Calculated properties

Compound; Space group; System; Method; Remark; Result
Pd2Si; P-62m; Zn dissolved, rich limits from the elemental reference phases or the onset of spontaneous vacancy formation, neglecting secondary compound phases; optB86b-vdW on r2SCAN geometries; the same calculation in r2SCAN missed its lab check; "equilibrium activation energy Q for diffusion via Pd vacancies in the Pd-rich limit, measured from its lowest-energy site 4.94 eV; equilibrium activation energy for diffusion by the Pd vacancy mechanism, relative to its most stable site (Si-rich limit) 1.67 eV"
additional silver atom in the amorphous La2O3 matrix; -; EF − E_VBM = Eg/2; DD-PBE0 on r2SCAN geometries; "not checked against measurements; a learned potential made the glass"; lowest-energy charge state 1 e
free-standing (100)-cut membrane of rutile-structured GeO2 (P42/mnm) comprising 6 cationic layers; -; 2×2 surface unit cell, area 51 Å², H2O adsorbed on both sides, 3 on each; one-shot HSE06 on r2SCAN+rVV10 orbitals and geometries; not checked against measurements; energy above the bulk rutile polymorph (P42/mnm) plus free H2O at 0 K 44.6 meV per cation
bilayer of GaSe-type GaInSe2 (Se-In-Ga-Se from the bottom) on ZrSe2 in AbC BaaB stacking; -; atomic planes listed from the bottom, A/B/C for anions, layers strained to share one in-plane unit cell; optB86b-vdW; not checked against measurements; "valence-band maximum (VBM) vs. vacuum above the slab -5.616 eV; conduction band minimum relative to the top vacuum level -5.044 eV"
AlN2Ti; I4_1/amd; vacancy-assisted bismuth migration, ordered alloy, substitutional on the N site, paired with a N vacancy; optB86b-vdW on r2SCAN geometries; "not checked against measurements; activation energies built on it missed their lab check"; "migration barrier within the (001) plane 3.44 eV; Em (3D), upper bound 3.50 eV; energy of the highest solute–vacancy exchange transition state above the lowest-energy solute–vacancy pair 2.51 eV"
RhSi; Pnma; vacancy-assisted beryllium migration, Si sublattice, paired with V_Si, lattice parameters b < a < c, rich limits at the elemental references or the onset of spontaneous vacancy formation, other compounds not considered; optB86b-vdW on r2SCAN geometries; "the same calculation in r2SCAN missed its lab check; diffusion in real samples may be far faster"; "Rh-rich activation energy for diffusion via equilibrium vacancies 2.21 eV; Si-rich activation energy for diffusion via equilibrium vacancies 3.78 eV"
an N vacancy near the interface of SiO2 on GaN(1-100); -; 0.5 Å into the GaN from interface 1, at a site bonded to 3 Ga + 1 Si, Fermi level at the VBM of GaN, against N2 molecules; HISS; "one site in one model; not checked against measurements"; "formation energy (q = -1) 7.73 eV; formation energy (q = -2) 12.38 eV; formation energy (q = -3) 17.68 eV"
H-terminated Si(110) (one H per surface Si atom); -; "etch step (*Si)Si(OH)3 + HF(g) → *SiH + SiF(OH)3(g) (HF breaking the last Si-Si back bond; once the site has reacted with 2 H2O), 1.25 nm² surface cell"; rev-vdW-DF2//r2SCAN+rVV10; r2SCAN+rVV10 missed its lab check on barriers; "activation energy from the adsorbed state 1.55 eV; ΔETS vs. isolated reactants 1.07 eV"
reconstructed adsorbate-free β-Si3N4(0001); -; one impact of a neutral 5 eV O atom, incident along the normal, aimed at a point 0.1 Å from the highest Si atom, on a line that passes 0.10 Å from Si 0.6 Å below the top and 1.66 Å from N at the top, slab at 0 K, at the moment of the greatest force on the projectile; r2SCAN molecular dynamics; one trajectory, not a mean; "force on the bombarding species 34.0 eV/Å; separation between the projectile and its nearest Si neighbour 1.28 Å; depth of the impinging particle referenced to the topmost atom of the host (positive downwards) -0.71 Å"
RhAl; Pm-3m; Ta on Al's site; r2SCAN; "not checked against measurements; may not be converged with the cell's size"; solution energy of Ta relative to bulk Ta and bulk Al 1.96 eV
ligand redistribution GaH2F(g) + SiH4(g) → GaH3(g) + SiH3F(g); -; -; ωB97X-D3(BJ); -; "ΔSr(T = 298 K, P = 1 bar) -0.9 J/(mol K); zero-point energy correction to the reaction enthalpy -0.6 kJ/mol"
gaseous ScEt3; -; name: triethylscandium; binary-encounter-Bethe (BEB) theory on Hartree-Fock orbitals with an ωB97M-V threshold; not checked against measurements; "electron-impact TICS at 8 eV 0.0236 Å²; electron-impact TICS at 10 eV 0.998 Å²; electron-impact TICS at 12 eV 2.14 Å²; electron-impact TICS at 15 eV 4.23 Å²; electron-impact TICS at 20 eV 8.87 Å²; electron-impact TICS at 30 eV 15.5 Å²"
F-modified Al(111) (3.6 F nm⁻² added to the bare surface); -; recoil ejection of F from the surface, single trajectory, topmost F bonded to 1 surface Al atom and given 7.732 eV of kinetic energy along the outward normal, 0.83 nm² supercell, T = 0 K; r2SCAN molecular dynamics; -; "local magnetic moment in the atomic spheres of the F at 6.33 fs 0.00 μ_B; local magnetic moment in the atomic spheres of the F at 13.78 fs 0.00 μ_B; local magnetic moment in the atomic spheres of the F at 21.23 fs 0.00 μ_B; local magnetic moment in the atomic spheres of the F at 32.03 fs 0.00 μ_B; local magnetic moment in the atomic spheres of the F at 44.91 fs 0.42 μ_B; local magnetic moment in the atomic spheres of the F at 59.46 fs 0.46 μ_B"
shorted capacitor of wurtzite Al0.67Sc0.33N (0001) on Al(111) and under Ru(0001); -; 8 cation planes thick, ordered alloy with zigzag chains of the rarer cation, fcc Al and hcp Ru strained to fit the film, abrupt single-domain model, polarized away from the top interface; r2SCAN+rVV10; not checked against measurements; out-of-plane polarisation at the film centre normalised to the bulk value 98 %
gaseous Ti(SiH3)(NMe2)3; -; name: tris(dimethylamido)(silyl)titanium; r2SCAN-D4//ωB97X-D3(BJ); not checked against measurements; "vertical ionization energy 7.53 eV; first adiabatic ionization energy (cation relaxes to a rearranged structure) 6.14 eV; AEA 0.59 eV; first VDE of the corresponding monoanion 1.11 eV"
wurtzite GaN; P63mc; Ca on Ga's site, charge 0, spin 1/2, about Cs symmetry, nucleus: Ga with 4 N at 1.94 to 1.96 Å, 3.4 Å from the atom with the most spin, mean of 2 alike; DD-PBE0 on HSE06 geometries; -; ∫(ρ↑ − ρ↓) dV over the atom's Voronoi cell -0.002 electrons
(101) surface of α-cristobalite SiO2 with 4.9 Q³ silanols/nm²; -; gain peak (mostly the antisymmetric Si-O stretch of O bonded to two Si) in the infrared difference spectrum (after less before, reacting groups only, field normal to the surface, 20 cm-1 line width) of the step O-SiMe3* + SiCl4 → O-SiCl3* + SiMe3Cl (earlier: SiMe3(NMe2) binds at O-H and loses NMe2 as HNMe2), cell area 1.6 nm²; r2SCAN+rVV10; "not checked against measurements; the product may have lower forms"; ΔIIR gained per cell (equal-height single line) 380 km/mol
Ir(MeCp)(chd) adsorbed on Ir(211) precovered with 7.7 O per nm²; -; 1.82 nm² cell, chd: 1,3-cyclohexadiene; r2SCAN+rVV10//rev-vdW-DF2; "the same calculation in rev-vdW-DF2 missed its lab check on clean surfaces; an adsorbate's ring lies on the surface, and has nearly left its metal; an adsorbed state may be short-lived"; adsorbate binding energy (negative = attractive) -3.01 eV
elementary step NH3* → NH2* + H* on EtCp-covered Ru(10-15) (1.8 EtCp nm⁻²); -; surface cell area 1.69 nm²; rev-vdW-DF2; this method missed its lab check on clean surfaces' barriers; "intrinsic activation energy of the surface step, from the adsorbed reactant 0.85 eV; ETS − E(separately adsorbed products) 1.69 eV"
gaseous C2H5I; -; name: iodoethane; binary-encounter-Bethe (BEB) theory on G0W0 levels//ωB97X-D3(BJ); not checked against measurements; "electron-impact TICS at 70 eV 11.5 Å²; electron-impact TICS at 100 eV 10.8 Å²; electron-impact TICS at 200 eV 8.11 Å²; electron-impact TICS at 500 eV 4.56 Å²; electron-impact TICS at 1000 eV 2.72 Å²"
amorphous Ga-Zn oxide (Ga:Zn = 1:1); -; "O atom (bonded to 1 Ga and 3 Zn; 3.98 Å from the defect) at an O vacancy holding two H (charge 0; as two H on metals; the missing O was bonded to 2 Ga and 1 Zn; nearest metals Ga at 1.7 Å, Ga at 2.9 Å, Ga at 3.1 Å, Zn at 3.6 Å and Ga at 3.7 Å)"; r2SCAN; "not checked against measurements; a learned potential made the glass; includes a lasting rearrangement of the glass; with the core hole its sign may differ"; "O 1s binding energy shift without final-state effects, relative to the O average in the defect-free film 0.18 eV; O 1s binding energy shift in the initial-state approximation, relative to the same atom without the defect 0.00 eV"
reaction TaH(NH2)Cp2* → TaHCp2* + NH2* on N-terminated ε-TaN(10-11); -; -; optB88-vdW//rev-vdW-DF2; "the same calculation in rev-vdW-DF2 missed its lab check; an adsorbate's ring lies on the surface, and has nearly left its metal"; intrinsic activation energy of the surface step, from the adsorbed reactant 0.91 eV
amorphous In-Zn oxide (In:Zn = 1:3); -; "O atom (bonded to 3 In; to 4 In without the defect; 2.80 Å from the defect) at an O vacancy holding one H (charge +1; as H on metal; the missing O was bonded to 2 In and 2 Zn; nearest metals Zn at 1.9 Å, Zn at 2.2 Å, In at 2.4 Å, In at 2.4 Å and Zn at 3.1 Å)"; r2SCAN; "such values missed their lab check; a learned potential made the glass"; "C_Q(¹⁷O) 4.34 MHz; EFG asymmetry parameter η 0.34"
Si at the coincidence-site interface joining Rh(111) to TiN(001); -; areal solute density 1/1.00 nm⁻², commensurate 16:11 surface cells, θ = 4.3°, ε(TiN) = 2.4%, -0.8%; r2SCAN; "not checked against measurements; an idealized interface, with no sites tried inside the TiN"; energy change on moving the solute from a substitutional site in bulk Rh to the most stable segregation site -0.16 eV